Computed values

| crystal | space group | case | theory | remark | result |
|---|---|---|---|---|---|
| an adlayer of Al(CH3) on Al/Cu-terminated η2-CuAl(001) (axes b < c < a) | - | 1.23 nm² cell | rev-vdW-DF2 | - | electron work function at a surface coverage of 8.9 nm⁻² 4.46 eV; average net Bader charge on each adsorbate at 8.9 nm^-2 0.31 e; electron work function at a surface coverage of 9.7 nm⁻² 4.37 eV; average net Bader charge on each adsorbate at 9.7 nm^-2 0.33 e; electron work function at a surface coverage of 10.6 nm⁻² 4.29 eV; average net Bader charge on each adsorbate at 10.6 nm^-2 0.31 e |
| Ti | P63/mmc | free-standing 0.45 nm thick (10-11) film, 4 atomic layers, both faces Ti-terminated and cut 0.37 Å above the next layer | PBEsol on rescaled r2SCAN geometries | this method missed its lab check on elements' work functions | workfunction ϕ 4.00 eV |
| CH3O adlayer on the Al/Ru-terminated RuAl(110) surface | - | surface cell area 1.01 nm² | rev-vdW-DF2 | the surface itself rearranges | electron work function at a surface coverage of 9.9 nm⁻² 2.88 eV; average net Bader charge on each adsorbate at 9.9 nm^-2 -0.82 e; electron work function at a surface coverage of 10.9 nm⁻² 3.03 eV; average net Bader charge on each adsorbate at 10.9 nm^-2 -0.81 e; electron work function at a surface coverage of 11.8 nm⁻² 2.82 eV; average net Bader charge on each adsorbate at 11.8 nm^-2 -0.80 e |
| Ta2N | P-3m1 | free-standing 0.47 nm diameter [2-1-10] nanowire, 4 atoms per repeat, as Ta2N2 | RPBE on rescaled r2SCAN geometries | this method missed its lab check on elements' work functions; counted from a Fermi level inside its gap | workfunction ϕ 4.11 eV |
| O-covered Nb(110) at a coverage of 3.3 O atoms/nm², starting from the clean surface | - | 0.92 nm² surface cell | RPBE//r2SCAN+rVV10 | r2SCAN+rVV10 missed its lab check on level shifts | vacuum level relative to the Fermi level 4.13 eV; work-function difference, modified minus unmodified surface -0.25 eV |
| CN/Ni2Al3(10-11) adlayer system with Al termination | - | surface cell area 1.21 nm² | rev-vdW-DF2 | - | electron work function at a surface coverage of 0.8 nm⁻² 4.03 eV; average net Bader charge on each adsorbate at 0.8 nm^-2 -2.40 e; electron work function at a surface coverage of 4.1 nm⁻² 4.88 eV; average net Bader charge on each adsorbate at 4.1 nm^-2 -1.54 e; electron work function at a surface coverage of 5.8 nm⁻² 5.24 eV; average net Bader charge on each adsorbate at 5.8 nm^-2 -1.53 e |
| W2N | I41/amd | free-standing 0.93 nm diameter [100] nanowire, 24 atoms per repeat, as W16N8 | RPBE on rescaled r2SCAN geometries | this method missed its lab check on elements' work functions | workfunction ϕ 3.62 eV |
| PtAl2 (platinum dialuminide) | Fm-3m, no. 225 | suspended (110)-oriented film, 0.42 nm in thickness,, thickness of 2 atomic planes | RPBE on rescaled r2SCAN geometries | this method missed its lab check on elements' work functions | workfunction ϕ 4.34 eV |
| TaN (tantalum nitride) | Fm-3m, no. 225 | suspended (110)-oriented film, 1.87 nm in thickness,, thickness of 12 atomic planes | RPBE on rescaled r2SCAN geometries | this method missed its lab check on elements' work functions | workfunction ϕ 4.06 eV |
| Pd2Al3 | P-3m1 | free-standing 0.58 nm diameter [2-1-10] nanowire, 7 atoms per repeat, as Al4Pd3 | RPBE on rescaled r2SCAN geometries | this method missed its lab check on elements' work functions | workfunction ϕ 4.16 eV |
| F-covered Rh(111) at a coverage of 16.1 F atoms/nm², starting from the clean surface | - | 0.75 nm² surface cell | r2SCAN+rVV10 | a rebuilt layer, which a real surface needn't reach; r2SCAN+rVV10's magnetism here may be an artefact; this method missed its lab check on level shifts | vacuum level relative to the Fermi level 7.52 eV; work-function difference, modified minus unmodified surface 2.28 eV |
| C2H5 adlayer on Al-terminated tetragonal D0₂₃ ZrAl3(110) | - | surface cell area 1.47 nm² | rev-vdW-DF2 | the surface itself rearranges; at best metastable in rev-vdW-DF2; may be far too high, as forms that rebuild the surface were set aside | electron work function at a surface coverage of 8.8 nm⁻² 4.21 eV; average net Bader charge on each adsorbate at 8.8 nm^-2 -0.74 e; electron work function at a surface coverage of 10.2 nm⁻² 4.12 eV; average net Bader charge on each adsorbate at 10.2 nm^-2 -0.73 e |
| bare Pd(100) | - | 1.21 nm² cell | RPBE//r2SCAN+rVV10 | its electronic state is in doubt; r2SCAN+rVV10's magnetism here may be an artefact | vacuum level relative to the Fermi level 4.90 eV |
| Ag (silver) | Fm-3m, no. 225 | suspended (111)-oriented film, 0.71 nm in thickness,, 3 atomic layers thick, top surface covered by an ordered fluorine overlayer at 6.9 atoms nm⁻² | r²SCAN | this method missed its lab check on elements' work functions | electron work function W, mean of the top and bottom sides 5.62 eV |
| NbSi2 (niobium disilicide) | P6222, no. 180 | suspended (10-10)-oriented film, 1.2 nm in thickness,, 17-atomic-layer slab with two Si-terminated surfaces, each cleaved 0.66 Å above the underlying Si layer | r²SCAN | this method missed its lab check on elements' work functions | workfunction ϕ 4.43 eV |
| Al3Ir | P63/mmc, no. 194 | unsupported nanowire of diameter 0.82 nm with its axis along [0001], made, modeled as a periodic Al20Ir7 cell of 27 atoms | RPBE on rescaled r2SCAN geometries | this method missed its lab check on elements' work functions; partly reconstructed from the ideal cut | workfunction ϕ 4.23 eV |